monoclinic KNiO2 (No. 12), double counting: following, kelvin: 600 by PBEsol+DMFT at 600 K → proportion of states on the magnetic ions at that gap's poorer edge 46 %
monoclinic CsMoP2Se7 (No. 5), double counting: following, kelvin: 600 by PBEsol+DMFT at 600 K → proportion of states on the magnetic ions at that gap's poorer edge 57 %
triclinic ZnFeO3 (No. 2), double counting: following, kelvin: 600 by PBEsol+DMFT at 600 K → proportion of states on the magnetic ions at that gap's poorer edge 42 %
cubic NiPCl8 (No. 216), double counting: following, kelvin: 600 by PBEsol+DMFT at 600 K → proportion of states on the magnetic ions at that gap's poorer edge 8 %
trigonal Tl2MnO4 (No. 164), double counting: following, kelvin: 600 by PBEsol+DMFT at 600 K → proportion of states on the magnetic ions at that gap's poorer edge 48 %
triclinic Na2FeO3 (No. 2) by PBEsol+DMFT at 600 K → proportion of states on the magnetic ions at that gap's poorer edge 40 %
monoclinic Na5Fe3O8 (No. 12), double counting: following, kelvin: 600 by PBEsol+DMFT at 600 K → proportion of states on the magnetic ions at that gap's poorer edge 25 %
Mn2O3 (Ibca), double counting: following, kelvin: 600 by PBEsol+DMFT at 600 K → proportion of states on the magnetic ions at that gap's poorer edge 63 %
orthorhombic CsSmMnSe3 (No. 63) by PBEsol+DMFT at 600 K (remark: 4f levels left out) → proportion of states on the magnetic ions at that gap's poorer edge 23 %
Na2NiGaO4 (P-1), double counting: following, kelvin: 600 by PBEsol+DMFT at 600 K → proportion of states on the magnetic ions at that gap's poorer edge 45 %
CoNbI6 (R3), double counting: following, kelvin: 600 by PBEsol+DMFT at 600 K → proportion of states on the magnetic ions at that gap's poorer edge 1 %
monoclinic Mn2RuBr7 (No. 12), double counting: following, kelvin: 600 by PBEsol+DMFT at 600 K → proportion of states on the magnetic ions at that gap's poorer edge 74 %
tetragonal Cs3CoCl5 (No. 140) by PBEsol+DMFT at 600 K → proportion of states on the magnetic ions at that gap's poorer edge 69 %
Sr2NiRhO6 (Fm-3m), double counting: following, kelvin: 600 by PBEsol+DMFT at 600 K → proportion of states on the magnetic ions at that gap's poorer edge 15 %
orthorhombic CaNiMn2O5 (No. 57), double counting: following, kelvin: 600 by PBEsol+DMFT at 600 K → proportion of states on the magnetic ions at that gap's poorer edge 47 %
clinopyroxene NaCrGe2O6 by PBEsol+DMFT at 600 K → proportion of states on the magnetic ions at that gap's poorer edge 75 %